Crystal	Space group	System	Method	E<sub>f</sub> [eV/atom]	measured
BaPd2CdSn	P4/nmm	-	r2SCAN	-0.57	-
wurtzite beryllium telluride	P6<sub>3</sub>mc	-	r²SCAN+rVV10	-0.45	-
SnGa<sub>2</sub>Te	I-42d	-	r²SCAN+rVV10	-0.17	-
RbCuS4	C2/c	-	r2SCAN	-0.50	-
GeIrSe	Pca2<sub>1</sub>	-	r²SCAN+rVV10	-0.29	-
Fe2CoIr	Fm-3m	-	r2SCAN	-0.19	-
Tb2InGe2	P4/mbm	-	r2SCAN	-0.83	-
Cs4Rb4Po	I4/m	-	r2SCAN	-0.34	-
AlCr<sub>4</sub>SiB<sub>4</sub>	P2/m	-	r2SCAN	-0.36	-
Ge₄NbWN₈	No. 51	-	r2SCAN	-0.41	-
W<sub>6</sub>ZnO<sub>12</sub>	R-3	-	r2SCAN	-1.94	-
columbite nickel niobate	-	-	r²SCAN+U	-2.61	-
copper(I) vanadate	I-42m	-	r²SCAN+U	-1.34	-
V<sub>2</sub>HfPbO<sub>8</sub>	I-4	-	r²SCAN+U	-2.54	-
yttrium(III) selenide	Immm	spin polarisation off	r2SCAN	-2.19	-
tin disulfide	R-3m	-	HSE06+D3	-0.51	SnS2 (P-3m1): formation enthalpy = -40 kcal/mol (298 K)